DFT results

Compound; System; Method; Remark; Result
reaction Si(SiH3)F2-SiH3 + HF2⁻ (Si-Si cleavage, aqueous, Si cluster model); 1 extra explicit H2O, 1 M etchant, associative mechanism; ωB97M-V/C-PCM//B3LYP-D4; "this method missed its lab check; in ωB97M-V/SMD it lies below a neighboring minimum, so is no barrier from that side; with so few waters the separated reactants lie too high, so the etchant seems too reactive"; Gibbs free energy at 25 °C of the 3rd activated complex (Si-F bond making plus 2 hydrogen transfers) minus that of the isolated reactants 46.2 kJ mol⁻¹
aqueous cleavage of the Si-O bond of SiF-O at a corner of the prism Si6O9, on the edge between its two triangles, whose other corners bear H (a cluster model of SiO2) by HF2⁻; plus 3 explicit H2O, etchant conc. 1 M, proceeding associatively; ωB97M-V/C-PCM//B3LYP-D4; "this method missed its lab check; in ωB97M-V/SMD it lies below a neighboring minimum, so is no barrier from that side"; relative Gibbs energy of the third transition state (hydrogen transfer, 25 °C, separated reactants = 0) 16.3 kJ mol⁻¹
reaction TaO(OH)2-OTaO(OH)2 + HO2⁻ (aq, Ta-O cleavage, anion O-O bond kept, Ta2O5 cluster model); 3 added explicit waters, c(etchant) = 1 mol/L, via initial addition of the new group to the metal; ωB97M-V/C-PCM//B3LYP-D4; "this method missed its lab check; in ωB97M-V/SMD it lies below a neighboring minimum, so is no barrier from that side; includes the metal's uptake of water; the metal may hold too few waters; forms with a further bridge, which can be much lower, were left out"; relative Gibbs energy of the third transition state (hydrogen transfer, 25 °C, separated reactants = 0) -216.4 kJ mol⁻¹
Si–N bond cleavage by F⁻ in the silicon nitride cluster model Si(OH)3-NHSiH3 in aqueous solution; plus 4 explicit H2O, etchant conc. 1 M, proceeding associatively; r2SCAN-D4/SMD//B3LYP-D4; "this method missed its lab check; in ωB97M-V/SMD it lies below a neighboring minimum, so is no barrier from that side"; "relative Gibbs energy of the third transition state (hydrogen transfer, 25 °C, separated reactants = 0) 34.8 kJ mol⁻¹; relative Gibbs energy of TS4 (Si-N bond breaking, 25 °C, separated reactants set to zero) 23.7 kJ mol⁻¹"